{"compound": "CrMnTe2", "space_group": "P-3m1", "method": "r2SCAN", "remark": "doubtful: it relaxed to a cell whose proportions differ from the given one's by over 8%", "density of electronic states g(E) within roughly 0.2 eV on either side of the Fermi level [states/eV per atom]": 0.480, "mean Fermi velocity ⟨v_F⟩ [10⁵ m/s]": 4.274, "degree of spin polarisation around E_F [%]": 60.32, "maximum local spin moment [μ_B]": 4.382, "total-energy difference E − E_Pmma [meV atom⁻¹]": 10.72}
{"compound": "ordered Cd0.5Zn0.5Te", "space_group": "P3m1", "method": "PBE", "theoretical E_g^dir [eV]": 0.851}